{"formula": "ordered NaCd₀.₅Zn₁.₅Al₀.₅Ga₀.₅O₄", "sg": "P1, No. 1", "xc": "GGA-PBEsol", "crystal density [g/cm^3]": 4.745, "average distance from each atom to its closest neighbor [Å]": 1.916, "a-axis lattice constant [Å]": 5.298, "cell parameter along the b axis [Å]": 5.558, "cell length c [Å]": 6.883, "average distance from the O site to its first coordination shell [Å]": 2.013}
{"formula": "W₃Ni₂", "sg": "C2/m, No. 12", "xc": "GGA-PBEsol", "crystal density [g/cm^3]": 16.42, "average distance from each atom to its closest neighbor [Å]": 2.534, "a-axis lattice constant [Å]": 12.38, "cell parameter along the b axis [Å]": 4.273, "cell length c [Å]": 2.610, "β (conventional cell) [°]": 101.6}
{"formula": "Sr₂YBiO₆", "sg": "C2/m, No. 12", "xc": "r²SCAN", "crystal density [g/cm^3]": 6.335, "average distance from each atom to its closest neighbor [Å]": 2.192, "a-axis lattice constant [Å]": 10.24, "cell parameter along the b axis [Å]": 5.957, "cell length c [Å]": 5.975, "β (conventional cell) [°]": 125.0}
{"formula": "Ni₃In", "sg": "I4/mmm, No. 139", "xc": "r²SCAN", "crystal density [g/cm^3]": 9.586, "average distance from each atom to its closest neighbor [Å]": 2.581, "a-axis lattice constant [Å]": 3.794, "cell length c [Å]": 7.000, "mean distance d_avg of the 12 nearest atoms from the Ni site [Å]": 2.615}
{"formula": "boron monoarsenide (BAs)", "sg": "R3̄m, No. 166", "xc": "r²SCAN", "crystal density [g/cm^3]": 5.130, "average distance from each atom to its closest neighbor [Å]": 1.913, "a-axis lattice constant [Å]": 3.397, "cell length c [Å]": 16.66, "mean distance d_avg of the 4 nearest atoms from the As site [Å]": 2.167, "measured": "BAs (zincblende, F-43m): density = 5.22 g/cm³ (300 K)"}
{"formula": "TeSeO₄", "sg": "Pmc2₁, No. 26", "xc": "r2SCAN+D3(BJ)", "crystal density [g/cm^3]": 5.084, "average distance from each atom to its closest neighbor [Å]": 1.750, "a-axis lattice constant [Å]": 5.218, "average distance between Se and its 3 nearest neighbours [Å]": 1.733, "average distance between Te and its 3 nearest neighbours [Å]": 1.922, "measured": "TeSeO4 (Cc): density = 4.927 g/cm³ (X-ray diffraction)"}
{"formula": "MgWF₆", "sg": "Fm3̄m, No. 225", "xc": "r²SCAN", "crystal density [g/cm^3]": 4.399, "average distance from each atom to its closest neighbor [Å]": 1.963, "a-axis lattice constant [Å]": 7.864, "mean distance d_avg of the 6 nearest atoms from the Mg site [Å]": 1.970}
{"formula": "Rb₂NaInI₄", "sg": "P2/m, No. 10", "xc": "r²SCAN", "crystal density [g/cm^3]": 3.813, "average distance from each atom to its closest neighbor [Å]": 3.451, "a-axis lattice constant [Å]": 8.665, "cell parameter along the b axis [Å]": 4.985, "cell length c [Å]": 8.712, "β (conventional cell) [°]": 109.2}
{"formula": "Ir2As2TeSe", "sg": "P21", "xc": "r²SCAN", "crystal density [g/cm^3]": 10.86, "average distance from each atom to its closest neighbor [Å]": 2.497, "a-axis lattice constant [Å]": 6.095, "cell parameter along the b axis [Å]": 6.097, "cell length c [Å]": 6.097, "β (conventional cell) [°]": 90.87}
{"formula": "Sc6BCSn2", "sg": "Fm-3m", "xc": "r²SCAN", "crystal density [g/cm^3]": 4.550, "average distance from each atom to its closest neighbor [Å]": 2.470, "a-axis lattice constant [Å]": 9.180, "average distance between B and its 6 nearest neighbours [Å]": 2.320, "average distance between C and its 6 nearest neighbours [Å]": 2.270}
{"formula": "Rb₂PtH₄", "sg": "I4/mmm, No. 139", "xc": "HSE", "crystal density [g/cm^3]": 4.116, "average distance from each atom to its closest neighbor [Å]": 2.035, "a-axis lattice constant [Å]": 6.053, "cell length c [Å]": 8.149, "mean distance d_avg of the 8 nearest atoms from the Rb site [Å]": 2.995}
{"formula": "Sc₂S", "sg": "I4/mmm, No. 139", "xc": "r²SCAN", "crystal density [g/cm^3]": 3.847, "average distance from each atom to its closest neighbor [Å]": 2.682, "a-axis lattice constant [Å]": 3.773, "cell length c [Å]": 14.80, "mean distance d_avg of the 9 nearest atoms from the S site [Å]": 2.749}
{"formula": "ZnLa₂", "sg": "C2/c, No. 15", "xc": "GGA-PBEsol", "crystal density [g/cm^3]": 6.901, "average distance from each atom to its closest neighbor [Å]": 3.153, "a-axis lattice constant [Å]": 9.774, "cell parameter along the b axis [Å]": 6.541, "cell length c [Å]": 6.356, "β (conventional cell) [°]": 125.6}
{"formula": "SrZnS₂O₈", "sg": "P3̄m1, No. 164", "xc": "HSE", "crystal density [g/cm^3]": 3.557, "average distance from each atom to its closest neighbor [Å]": 1.621, "a-axis lattice constant [Å]": 5.127, "cell length c [Å]": 7.077, "mean distance d_avg of the 6 nearest atoms from the Zn site [Å]": 2.079}
{"formula": "ordered Ga₀.₅Al₀.₅BP₂", "sg": "Amm2, No. 38", "xc": "r²SCAN", "crystal density [g/cm^3]": 3.194, "average distance from each atom to its closest neighbor [Å]": 2.115, "a-axis lattice constant [Å]": 3.488, "cell parameter along the b axis [Å]": 6.970, "cell length c [Å]": 10.36, "mean distance d_avg of the 4 nearest atoms from the P site [Å]": 2.178}
{"formula": "V₂WB₆", "sg": "R3̄m, No. 166", "xc": "r²SCAN", "crystal density [g/cm^3]": 7.975, "average distance from each atom to its closest neighbor [Å]": 1.928, "a-axis lattice constant [Å]": 5.225, "cell length c [Å]": 9.261, "mean distance d_avg of the 12 nearest atoms from the V site [Å]": 2.325}